Computed values

According to r²SCAN with HSE06 band edges, interstitial S in Zn4P6N12S in I-43m (in equilibrium with the phases into which the crystal would decompose) has a formation energy with Fermi level in mid gap of 3.10 eV.